Calculated properties

hydroxylated m-HfO$_2$($\bar{1}$11) termination (per nm²: 2.3 terminal OH, 2.3 μ-OH, 2.3 H$_2$O), C atom (in C4H10AlO; bonded to H, O and 2 C) of the adsorbed product of the step O-H* + AlMe2(OiPr) → O-AlMe(OiPr)* + CH4, coverage 0.76 per nm² by HSE06 ΔSCF on r²SCAN+rVV10 geometries (remark: its lab check passed, but had no case like this; the product may have lower forms) → C 1s core ionization energy (relative to the vacuum level of the surface with no adsorbate, calibrated using one experimental peak) 291.50 eV